unsupported 6-cation-layer ZrO₂ (010) slab cleaved from the antipolar Pbca phase, clean slab, indexed to a 10.1 × 5.3 × 5.1 Å bulk cell by PBEsol on r²SCAN+rVV10 geometries (remark: not checked against measurements; it may have no barrier to the lower form; only metastable) → surface energy σ (mean of both faces) 1.57 J/m², E − E(bulk monoclinic P21/c) 460.5 meV per cation, absolute vacuum-level difference between the two surfaces 0.00 eV
substrate-free film of 10 cation planes cut parallel to (110) from a halite-type ZnO crystal (Fm-3m), 2×2 in-plane cell, uptake of 3 HF per face per 51 Å² by LDA on r²SCAN+rVV10 geometries (remark: not checked against measurements) → surface energy σ (mean of both faces, relative to the crystal and free HF at 0 K) -0.54 J/m², energy relative to bulk wurtzite (P63mc) and isolated HF at 0 K 130.6 meV per cation, energy of the parent crystal relative to bulk wurtzite (P63mc) 216.6 meV per cation, ΔE_ads per HF vs. the bare slab (exothermic if negative) -2.524 eV
free-standing α-PbO₂-type (Pbcn) GeO₂(110) slab with 8 cation layers, clean slab, indexed to a 4.3 × 5.3 × 4.8 Å bulk cell by LDA on r²SCAN+rVV10 geometries (remark: not checked against measurements) → surface energy σ (mean of both faces) 1.53 J/m², energy difference ΔE relative to the bulk tetragonal rutile (P42/mnm) phase 287.1 meV per cation, bulk transformation energy from rutile (P42/mnm) to the polymorph from which the slab was cut 91.3 meV per cation, absolute vacuum-level difference between the two surfaces 0.00 eV
free-standing Hf₀.₅Zr₀.₅O₂ slab (parent phase: tetragonal P42/nmc, orientation: (112), cation layers: 8), indices based on a 3.6 × 3.6 × 5.2 Å unit cell, alternating Hf/Zr layers, 3 NH substituted for O per 37 Å² on each side by HSE06 on r²SCAN+rVV10 geometries (remark: not checked against measurements; it may have no barrier to the lower form; only metastable) → surface energy σ (mean of both faces, relative to the crystal and free NH3 and H2O at 0 K) 2.64 J/m², ΔE vs. bulk m-phase (P21/c) and free NH₃ and H₂O at 0 K 880.4 meV per cation
free-standing (110) film of 10 cation layers cut from zinc blende (F-43m) GaN, 3 HF adsorbed per side per 57 Å², (2×2) surface unit cell, indices of the 4.5 × 4.5 × 4.5 Å bulk cell by r²SCAN+rVV10 (remark: not checked against measurements) → surface energy σ (mean of both faces, relative to the crystal and free HF at 0 K) -0.01 J/m², energy relative to bulk wurtzite (P63mc) and isolated HF at 0 K 11.8 meV per cation, energy of the parent crystal relative to bulk wurtzite (P63mc) 13.6 meV per cation, ΔE_ads per HF vs. the bare slab (exothermic if negative) -2.704 eV
NiSi₂, (597) slab, bulk-terminated fluorite, (111)-vicinal surface with full Si-Ni-Si triple-layer terraces, most stable edge termination (PBEsol, μ midway between its limits), lowest-CN atom Si with CN = 5, stoichiometric step by LDA on rescaled PBEsol geometries (remark: not checked against measurements) → surface energy σ 1.46 J/m²
unsupported 6-cation-layer HfO₂ (010) slab cleaved from the antipolar Pbca phase, clean slab, indexed to a 10.0 × 5.2 × 5.0 Å bulk cell by LDA on r²SCAN+rVV10 geometries (remark: not checked against measurements; it may have no barrier to the lower form; only metastable) → surface energy σ (mean of both faces) 2.03 J/m², E − E(bulk monoclinic P21/c) 561.1 meV per cation, absolute vacuum-level difference between the two surfaces 0.00 eV
a free-standing (111) film of 4 cation layers cut from brookite (Pbca) TiO2, indexed on a 9.2 × 5.4 × 5.1 Å cell, with 4 H2O taken up on each face per 74 Å² cell by PBEsol on r²SCAN+rVV10 geometries (remark: the same calculation in r2SCAN+rVV10 missed its lab check) → surface energy σ (mean of both faces, relative to the crystal and free H2O at 0 K) -0.10 J/m², ΔE_ads per H₂O vs. the bare slab (exothermic if negative) -1.139 eV
a free-standing (111) film of 5 cation layers cut from cubic (fluorite, Fm-3m) CeO2, at -2% biaxial strain, bare by one-shot HSE06 on r²SCAN+rVV10 orbitals and geometries (remark: not checked against measurements) → surface energy σ (mean of both faces, relative to the equally strained crystal) 0.68 J/m², energy relative to the bulk cubic (fluorite, Fm-3m) phase without strain 216.1 meV per cation, energy of the equally strained crystal that it was cut from relative to the bulk cubic (fluorite, Fm-3m) phase without strain 7.3 meV per cation
Ni (space group Fm-3m), (553) slab, unreconstructed (111) vicinal by RPBE on rescaled PBEsol geometries (remark: not checked against measurements) → surface energy σ 1.86 J/m²; vs measured: Ni (Fm-3m): mean surface energy = 2.28 J/m² (crystal-vapor)
Co (space group Fm-3m), (100) slab, reconstruction not included by RPBE on rescaled PBEsol geometries (remark: not checked against measurements) → surface energy σ 2.19 J/m²; vs measured: Co (Fm-3m): mean surface energy = 1.95 J/m² (solid-vapour, near melting point)
Pt (space group Fm-3m), (221) slab, unreconstructed (111) vicinal by r²SCAN+rVV10 on rescaled PBEsol geometries (remark: not checked against measurements) → surface energy σ 2.18 J/m²; vs measured: Pt (Fm-3m): mean surface energy = 2.28 J/m² (at the melting point)
Ti (space group P6₃/mmc), (11-27) slab, unreconstructed (0001) vicinal by LDA on rescaled PBEsol geometries (remark: not checked against measurements) → surface energy σ 2.38 J/m²; vs measured: Ti (phase not stated): mean surface energy = 1.7 J/m² (high temperature, printed temperature unit doubtful)
freestanding Al₂O₃ thin film with (001) surfaces and 3 cation layers derived from the bulk θ structure (C2/m), clean slab, indexed to a 11.8 × 2.9 × 5.6 Å bulk cell by r²SCAN on r²SCAN+rVV10 geometries (remark: not checked against measurements; it may have no barrier to the lower form; only metastable) → surface energy σ (mean of both faces) 2.07 J/m², E_rel (ref. bulk α corundum, R-3c) 790.0 meV per cation, absolute vacuum-level difference between the two surfaces 0.65 eV
Ir (space group Fm-3m), (3 3 -1) face, unreconstructed (110) vicinal by r²SCAN+rVV10 on rescaled PBEsol geometries (remark: not checked against measurements) → surface energy σ 3.34 J/m²
Rh (space group Fm-3m), (430) surface, unreconstructed, vicinal to (110) by LDA on rescaled PBEsol geometries (remark: not checked against measurements) → surface energy σ 3.19 J/m²